Simulation summary

optB88-vdW//rev-vdW-DF2 run on AlCl* → Al* + Cl* on Cu(111) (remark: this method puts whole depositions too far uphill) finished: reaction energy relative to isolated adsorbed species, without coadsorbate interactions = 0.90 eV
r2SCAN+rVV10//rev-vdW-DF2 run on elementary step *SiF → *F + *Si on the Si-terminated tetragonal WSi2(112) surface (remark: not checked against measurements; the surface itself rearranges) finished: reaction energy relative to isolated adsorbed species, without coadsorbate interactions = -0.60 eV
rev-vdW-DF2 run on CNH* → CN* + H* on Al/Co-terminated CoAl(110) (remark: not checked against measurements) finished: reaction energy relative to isolated adsorbed species, without coadsorbate interactions = -0.46 eV
r2SCAN+rVV10//rev-vdW-DF2 run on breakdown of Mo(CO)3 already adsorbed on molybdenum (110) into Mo(CO)2* and CO* (remark: this method puts whole depositions too far uphill) finished: reaction energy relative to isolated adsorbed species, without coadsorbate interactions = 0.37 eV
rev-vdW-DF2//r2SCAN+rVV10 run on amorphous Al2O3 with 7.2 OH per nm², reaction [C5H7O2]* + AlMe2(OiPr) → Me* + [C5H7O2]AlMe(OiPr)* (AlMe2(OiPr) = isopropoxodimethylaluminium) at a full inhibitor layer of acetylacetone (enol) (bound by Hacac + OH* → C5H7O2* + H2O; 3.6 per nm²), 1.11 nm² cell (remark: not checked against measurements; a product has no bond to the surface, and might desorb; one patch of a glass that a learned potential made; the slab has a lower form) finished: final-state energy with products adsorbed, relative to reactants at infinite separation = -2.27 eV
rev-vdW-DF2//r2SCAN+rVV10 run on Si(100)-(2×1) slab fully Cl-capped at the dimers, one Cl per dimer atom, etch step (*Si)2(*SiCl)GeCl → the surface without it + GeCl2(g) (GeCl2 leaving, with its neighbour's Cl; Ge in place of the reacting Si atom), periodic surface cell, 1.18 nm² in area (remark: r2SCAN+rVV10 missed its lab check on desorption; for the first to leave a perfect terrace; other bonds change too) finished: reaction energy to the separated products = 4.28 eV
optB88-vdW//r2SCAN+rVV10 run on a-HfO2 slab with 6.7 surface OH per nm², reaction O-H* + Hf(NMe2)4 → O-Hf(NMe2)3* + HNMe2 (Hf(NMe2)4 = tetrakis(dimethylamido)hafnium) at a full inhibitor layer of butylphosphonic acid (bound by BuPO3H2 + OH* → PC4H10O3* + H2O; 3.3 per nm²), 1.19 nm² of surface per supercell (remark: not checked against measurements; one patch of a glass that a learned potential made) finished: final-state energy with products adsorbed, relative to reactants at infinite separation = 1.07 eV, E(separated products) − E(separated reactants) = -0.05 eV
r2SCAN+rVV10 run on TiN (100), bare, reaction [C5H7O2]* + Zr(NMe2)4 → NMe2* + [C5H7O2]Zr(NMe2)3* (Zr(NMe2)4 = tetrakis(dimethylamido)zirconium) at a full inhibitor layer of acetylacetone (enol) (bound by Hacac → C5H7O2* + ½ H2; 3.4 per nm²), less one molecule per cell,, 1.78 nm² of surface per supercell (remark: not checked against measurements; other bonds change too) finished: final-state energy with products adsorbed, relative to reactants at infinite separation = -0.50 eV
optB88-vdW//rev-vdW-DF2 run on the reaction CH3NC(CH2)O* + O* → CH3NC(CH)O* + OH* on Ru(10-11) (remark: not checked against measurements) finished: reaction energy relative to isolated adsorbed species, without coadsorbate interactions = 0.43 eV
rev-vdW-DF2 run on the reaction Al(C2H5)3Cl* + Ta(CH3)3Cl* → Ta(C2H5)(CH3)3Cl* + Al(C2H5)2Cl* on Al-terminated Al3Ta(110) (remark: this method puts whole depositions too far uphill) finished: reaction energy relative to isolated adsorbed species, without coadsorbate interactions = 0.26 eV
optB88-vdW//r2SCAN+rVV10 run on a-SiO2 slab with 4.1 surface OH per nm², reaction O-H* + HfCl4 → O-HfCl3* + HCl at a full inhibitor layer of trimethoxy(propyl)silane (bound by Si(nPr)(OMe)3 + H* → SiC5H13O2* + CH4O; 2.8 per nm²), 1.45 nm² of surface per supercell (remark: not checked against measurements; one patch of a glass that a learned potential made; the separated products may be too high; the slab has a lower form) finished: E(separated products) − E(separated reactants) = 0.61 eV
r2SCAN+rVV10 run on bare W(110), reaction [C2H3O2]* + Mo(CO)6 → [C2H3O2]Mo(CO)5* + CO at a full inhibitor layer of acetic acid (bound by AcOH → C2H3O2* + ½ H2; 7.4 per nm²), less one molecule per cell,, 1.48 nm² cell (remark: not checked against measurements) finished: final-state energy with products adsorbed, relative to reactants at infinite separation = 0.76 eV, E(separated products) − E(separated reactants) = 0.91 eV
HSE06-D3(BJ)//r2SCAN+rVV10 run on a-Ta2O5 slab with 4.7 surface OH per nm², reaction [C4H9S]* + HfCl4 → Cl* + [C4H9S]HfCl3 at a full inhibitor layer of butanethiol (bound by BuSH + OH* → C4H9S* + H2O; 3.1 per nm²), 1.27 nm² of surface per supercell (remark: not checked against measurements; one patch of a glass that a learned potential made; the slab has a lower form) finished: E(separated products) − E(separated reactants) = 0.88 eV
r2SCAN+rVV10//rev-vdW-DF2 run on reaction cod* → cyclo[CCH2CH2CHCHCH2CH2CH]* + H* on Al-terminated θ-CuAl2(001), cod: 1,5-cyclooctadiene (remark: not checked against measurements) finished: reaction energy relative to isolated adsorbed species, without coadsorbate interactions = 0.35 eV
RPBE//r2SCAN+rVV10 run on bare Si(001)-2×1 surface, reaction H2O(g) → OH* + H* (dissociative adsorption) at the two atoms of one dimer (bare Ge and bare Ge), slab model with a 2.36 nm² lateral cell (remark: not checked against measurements) finished: reaction energy from separated reactants to product = -0.68 eV
rev-vdW-DF2 run on dissociation step *Al(CH2CHCH2)(C2H5) → *Al(C2H5) + *CH2CHCH2 on the (110) facet of NiAl terminated by both Al and Ni (remark: this method puts whole depositions too far uphill) finished: reaction energy relative to isolated adsorbed species, without coadsorbate interactions = 0.04 eV
rev-vdW-DF2 run on the reaction cyclo[CH(CH2CH3)CH2CH2CH2CH2]* → cyclo[C(CH2CH3)CH2CH2CH2CH2]* + H* on Ir(211) (remark: not checked against measurements) finished: reaction energy relative to isolated adsorbed species, without coadsorbate interactions = -0.61 eV
rev-vdW-DF2 run on scission of surface-bound CC(O)O into surface-bound CO2 and a carbon adatom on Rh(211) (remark: not checked against measurements) finished: reaction energy relative to isolated adsorbed species, without coadsorbate interactions = -0.37 eV
HSE06-D3(BJ)//r2SCAN+rVV10 run on anatase TiO2(001) hydroxylated to 4.7 terminal OH per nm², etch step *Ti + *OH + HF(g) + HF(g) → *Ti-F + HF(g) + H2O(g) (HF turning OH into H2O, with a second HF as the proton's relay), periodic surface cell, 1.28 nm² in area (remark: not checked against measurements; other bonds change too) finished: energy of reaction between the separated reactants and the separated products = -0.37 eV, E(adsorbed products) − E(separated reactants) = -1.03 eV, energy to desorb both gaseous products = 0.66 eV
HSE06-D3(BJ)//r2SCAN+rVV10 run on a-Si3N4 slab terminated by NH2 (4.3 nm⁻²) and NH (4.3 nm⁻²), reaction NH2* + Hthd → thd* + NH3 (Hthd = 2,2,6,6-tetramethyl-3,5-heptanedione (enol)), 2.33 nm² of surface per supercell (remark: not checked against measurements; its edge-sharing tetrahedra may be unusually reactive; one patch of a glass that a learned potential made; the slab has a lower form) finished: E(separated products) − E(separated reactants) = -0.54 eV
RPBE//rev-vdW-DF2 run on the reaction Sc(CH3NCH2)(N(CH3)2)* → Sc(N(CH3)2)* + CH3NCH2* on Al/Sc-terminated Al3Sc(111) (remark: this method puts whole depositions too far uphill) finished: reaction energy relative to isolated adsorbed species, without coadsorbate interactions = 0.24 eV
r2SCAN+rVV10//rev-vdW-DF2 run on MoOCl* → MoO* + Cl* on the Si-terminated Mo3Si(110) surface (remark: this method puts whole depositions too far uphill) finished: reaction energy relative to isolated adsorbed species, without coadsorbate interactions = 0.75 eV
r2SCAN+rVV10//rev-vdW-DF2 run on Al(N(CH3)3)* → Al* + N(CH3)3* on Al/Ir-terminated IrAl(110) (remark: this method puts whole depositions too far uphill) finished: reaction energy relative to isolated adsorbed species, without coadsorbate interactions = 0.67 eV
rev-vdW-DF2 on r2SCAN+rVV10 geometries run on Si36N22C28H54 model of a-SiCN:H at 39 at% H, reaction Si-CH3 + H2S → Si-SH + CH4 of one molecule with one Si-CH3 bond, one site picked for a low-lying product, d(Si–C) = 1.87 Å, attacked Si bound to 2 N + 2 C, leaving C to 3 H + 1 Si, ∠Si–C–X = 109°, 110°, 114° (remark: the same calculation in r2SCAN+rVV10 missed its lab check on reaction energies; the glass is a bond-switching model) finished: final-state energy relative to the free reactant molecule and pristine glass (by-product in the gas phase, negative if exoergic) = -1.03 eV
RPBE//rev-vdW-DF2 run on Mo(NH2)(ad) → Mo(NH)(ad) + H(ad) on β-Mo2N(001) (Mo/N-terminated) (remark: this method puts whole depositions too far uphill; the program warned about an electronic state) finished: reaction energy relative to isolated adsorbed species, without coadsorbate interactions = 0.12 eV
HSE06-D3(BJ)//r2SCAN+rVV10 run on surface-fluorinated monoclinic ZrO2(-111) (F coverage: 18.0 atoms/nm²), ligand transfer F* + Si(CH3)4 → CH3* + SiF(CH3)3, which hands CH3 to a top Zr atom (originally bonded to 5 F and 3 O), periodic surface cell, 1.33 nm² in area (remark: not checked against measurements; other bonds change too; the starting site has a lower form; the surface is metastable, as it has a lower form) finished: E(adsorbed products) − E(separated reactants) = 0.02 eV
RPBE//r2SCAN+rVV10 run on adsorbate-free InAs(110), reaction Sb (adatom) + As (top layer) → Sb (top layer) + As (adatom) (an adatom's exchange into the top layer), slab model with a 1.57 nm² lateral cell (remark: not checked against measurements) finished: reaction energy = 0.37 eV
RPBE//rev-vdW-DF2 run on reaction Ti(CH3)2Cp2* → Ti(cyclo[CCHCHCHCH])(CH3)2(Cp)* + H* on Si-terminated TiSi(210) (axes b < c < a) (remark: this method puts whole depositions too far uphill) finished: reaction energy relative to isolated adsorbed species, without coadsorbate interactions = 0.38 eV
RPBE//rev-vdW-DF2 run on the reaction cyclo[C(CH)CCCHCH]* → CHCCHCHCC* on Si-terminated IrSi(011) (axes b < a < c) (remark: not checked against measurements) finished: reaction energy relative to isolated adsorbed species, without coadsorbate interactions = 1.28 eV
rev-vdW-DF2 on r2SCAN+rVV10 geometries run on amorphous SiBCN with 8% H (modelled as Si28B24N54C8H10), reaction Si-N + NH3 → Si-NH2 + H-N of one molecule with one Si-N bond, mean over 3 typical bonds (remark: the same calculation in r2SCAN+rVV10 missed its lab check on reaction energies; the glass is a bond-switching model; this glass's gap and easiest reactions may be those of defects; many such bonds gave no path; at some sites the attacked bond doesn't fully break; at some sites the search may have missed a lower form) finished: energy change on reaction, starting from the free gas and the gas-free glass (negative when favoured) = 2.61 eV
ωB97M-V//r2SCAN+rVV10 run on amorphous WO3 with 4.1 OH/nm² (model of the native oxide on W), reaction Hf(NMe2)4 → HfC8H24N4(H2)* (in which the surface's O-H bond parts, with what it took from the surface in brackets; Hf(NMe2)4 = tetrakis(dimethylamido)hafnium), 1.46 nm² of surface per supercell (remark: not checked against measurements; one patch of a glass that a learned potential made) finished: final-state energy with products adsorbed, relative to reactants at infinite separation = -3.63 eV
optB88-vdW//rev-vdW-DF2 run on elementary step SiBrCl2* + * → SiCl2* + Br* on C54-TiSi2(111) with Si termination (remark: not checked against measurements) finished: reaction energy relative to isolated adsorbed species, without coadsorbate interactions = 0.01 eV